Calculated properties

Calculations on Sc6PtAl2 (space group P-62m) (on the lattice of Hf6PtAl2) with PET-OMAD-S (machine-learned potential) (remark: without LO-TO splitting) yield a highest phonon wavenumber at q = 0 (without LO–TO splitting) of 289 1/cm. With HISS+SOC, we obtain for chalcopyrite CuGaTe2 (space group I-42d) (+1% uniaxial strain along [100]) (remark: without LO-TO splitting) a highest phonon wavenumber at q = 0 (without LO–TO splitting) of 215 1/cm. Calculations on HfW2MoSi4 (space group #6) with MACE-MPA-0 (machine-learned potential) (remark: without LO-TO splitting) yield a highest phonon wavenumber at q = 0 (without LO–TO splitting) of 417 1/cm. Calculations on Sc2SbTe (space group #160) with PET-OMat-S (machine-learned potential) (remark: without LO-TO splitting) yield a highest phonon wavenumber at q = 0 (without LO–TO splitting) of 219 1/cm.